Compound & Case & Functional & Remark & log10 of the rate constant in s⁻¹ from the adsorbed state at 100 °C & log10 of the rate constant in s⁻¹ from the adsorbed state at 200 °C & log10 of the rate constant in s⁻¹ from the adsorbed state at 300 °C & log10 of the rate constant in s⁻¹ from the adsorbed state at 400 °C \\
\hline
4H-SiC(0001), with one OH on each top Si atom & reaction O-H* + Hf(NMe2)4 → O-Hf(NMe2)3* + HNMe2 (first ligand exchange), cell cross-section 0.98 nm² parallel to the surface & transition-state theory on r²SCAN+rVV10 & this method missed its lab check on barriers; a barrierless path may exist; a lower path may exist; on the hexagonally stacked one of this polytype's two terraces & 11.5 & 11.8 & 12.0 & 12.1 \\